Simulation summary

Pb5S4Se(11-20) surface (#166), 8.4 Å film | PET-OMat-S (machine-learned potential) | surface energy per unit area: 0.2 J/m2
Pd2GeSi (P21), (100) surface, 14.8 Å film | RPBE (remark: doubtful: it includes the strain energy of another functional's geometry) | surface energy per unit area: 0.4 J/m2
Co2PtNi2 (R3m), (11-20) surface, 3.9 Å film | DFT (PBEsol) | surface energy per unit area: 2.5 J/m2
PtNiSi2 (Pmn21), (100) surface, 5.3 Å film | RPBE (remark: doubtful: it includes the strain energy of another functional's geometry) | surface energy per unit area: 1.4 J/m2
AlGaInP3(010) surface (#8), 7.9 Å film | r2SCAN meta-GGA | surface energy per unit area: 0.9 J/m2
marcasite-type ruthenium diarsenide(100) surface (#58), 11.0 Å film | r2SCAN meta-GGA (remark: doubtful: it includes the strain energy of another functional's geometry) | surface energy per unit area: 2.2 J/m2
γ-TiCu (P4/nmm), (100) surface, 9.4 Å film | EAM (force field) | surface energy per unit area: 1.7 J/m2
ZnCuS2(11-20) surface (#156), 5.6 Å film | PET-MAD-S 1.6 (machine-learned potential) | surface energy per unit area: 0.6 J/m2
Ga2AlB3N6(010) surface (#8), 8.6 Å film | r2SCAN meta-GGA (remark: doubtful: the cells may differ in a second way, such as a distortion that only some of them made, so their differences needn't come from the stated change) | surface energy per unit area: 0.1 J/m2
In6PN5(10-10) surface (#157), 10.9 Å film | DFT (PBEsol) | surface energy per unit area: 1.3 J/m2
NiCu3(111) surface (#221), 6.1 Å film | SevenNet-l3i5 (machine-learned potential) | surface energy per unit area: 1.4 J/m2
AgCa2Si(010) surface (#38), 5.9 Å film | DFT-LDA (remark: doubtful: it includes the strain energy of another functional's geometry) | surface energy per unit area: 0.8 J/m2
AlSc2N3(001) surface (#71), 9.2 Å film | PET-OMat-S (machine-learned potential) | surface energy per unit area: 2.4 J/m2
HgSiN2(11-20) surface (#156), 7.8 Å film | r2SCAN meta-GGA (remark: doubtful: it includes the strain energy of another functional's geometry) | surface energy per unit area: -0.5 J/m2
VTiO4(100) surface (#119), 7.5 Å film | DFT (PBE) | surface energy per unit area: 0.4 J/m2
Co6TiGe6(10-11) surface (#191), 11.4 Å film | DFT-LDA (remark: doubtful: it includes the strain energy of another functional's geometry) | surface energy per unit area: 2.0 J/m2
NiPdCo(11-20) surface (#156), 5.2 Å film | DFT (PBEsol) | surface energy per unit area: 2.2 J/m2
W2MoGeSi5 (Cm), (010) surface, 6.8 Å film | PET-MAD-S 1.6 (machine-learned potential) | surface energy per unit area: 2.1 J/m2
CoAl3(111) surface (#221), 10.8 Å film | MEAM (force field) | surface energy per unit area: 1.2 J/m2
Ga3In2P5(100) surface (#44), 6.0 Å film | PBE+D3(BJ) (remark: doubtful: it includes the strain energy of another functional's geometry) | surface energy per unit area: 0.9 J/m2
GaIn2Sb3(010) surface (#44), 6.8 Å film | PET-MAD-S 1.6 (machine-learned potential) | surface energy per unit area: 0.5 J/m2
Ta2NbC3 (P-3m1), (10-10) surface, 10.9 Å film | DFT (PBEsol) | surface energy per unit area: 3.7 J/m2
MoW(001) surface (#11), 20.7 Å film | EAM (force field) | surface energy per unit area: 2.5 J/m2
TaScB2(100) surface (#31), 4.7 Å film | DFT (PBEsol) | surface energy per unit area: 2.9 J/m2
FeCrSi2 (P21), (001) surface, 13.5 Å film | DFT (PBE) (remark: doubtful: it includes the strain energy of another functional's geometry) | surface energy per unit area: 2.7 J/m2
hexagonal close-packed palladium(0001) surface, 11.4 Å film | MEAM (force field) | surface energy per unit area: 1.4 J/m2 [experimental value: Pd (fcc, Fm-3m): mean surface energy 2.1 J/m²]
monoclinic caustic soda(010) surface, 8.4 Å film | DFT (PBEsol) | surface energy per unit area: 0.4 J/m2
TiZrN(100) surface (#31), 6.4 Å film | DFT (PBEsol) (remark: doubtful: it includes the strain energy of another functional's geometry) | surface energy per unit area: 2.6 J/m2
Zn2CdMgO4(010) surface (#8), 6.8 Å film | MACE-MPA-0 (machine-learned potential) | surface energy per unit area: 0.9 J/m2
Ca2NI (R-3m), (11-20) surface, 3.8 Å film | DFT (PBEsol) | surface energy per unit area: 0.4 J/m2
TeO3 (tellurium(VI) oxide) (#62), (100) surface, 10.6 Å film | DFT (PBE) | surface energy per unit area: 1.1 J/m2
AlIn2Sc2N5(100) surface (#12), 4.6 Å film | r2SCAN meta-GGA | surface energy per unit area: 2.6 J/m2